[DFT-r2SCAN] gallium arsenide, Au on the Ga site (Au_Ga), lowest-energy configuration for each charge state: principal value of the isotropic elastic dipole tensor, P, for q = -2 and E_F = E_VBM (positive = expansive) = 2.8 eV
[DD-r²SCAN] germanium, Fe at a substitutional site (Fe_Ge), lowest-energy configuration for each charge state (remark: the spin is unsure): principal value of the isotropic elastic dipole tensor, P, for q = -1 and E_F = E_VBM (positive = expansive) = 0.6 eV
[DD-r²SCAN] aluminum arsenide, In interstitial (In_i), at the global minimum of its migration energy profile (remark: a rival form or path lies close; not checked against measurements): principal value of the isotropic elastic dipole tensor, P, for q = +1 and E_F = E_VBM (positive = expansive) = 11.9 eV